DFT results

Cd1 Mg1 S1 Se1 (P3m1)
functional: PW91
theoretical lowest direct bandgap: 1.287 eV

Br6 Cs5 Rb1 (P2/m)
functional: GW (G0W0@PBE)
theoretical lowest direct bandgap: 6.545 eV

O1 S1 Sn2, two-dimensional crystal, +2% equibiaxial in-plane strain
functional: HSE06@PBE
theoretical lowest direct bandgap: 2.326 eV

Mo1 O6 W1 (Imma), at 6 GPa
functional: HSE06@PBE
theoretical lowest direct bandgap: 1.827 eV

Hf1 O8 Ti1 Zr2 (Immm), +1.6% biaxial strain parallel to (001)
functional: mBJ
theoretical lowest direct bandgap: 3.514 eV

C5 Si4 Sn1 (I-4m2), [100]–[001] shear strain: +5.4%
functional: DFT (r2SCAN)
theoretical lowest direct bandgap: 1.533 eV

1T-HfS2 (P-3m1)
functional: rev-vdW-DF2
theoretical lowest direct bandgap: 1.854 eV

Se3 Te1 Zn4 (Cm)
functional: HSE06@PBE
theoretical lowest direct bandgap: 1.871 eV